Simulation summary

V$_{6}$NaK$_{2}$O$_{13}$ [C2/m, #12] | PBE+U | largest spin moment on one atom: 1.460 μB
GaTiLa$_{2}$O$_{6}$ [P4/mmm, #123], P = 5 GPa | r²SCAN+D3(BJ)-ATM | largest spin moment on one atom: 0.385 μB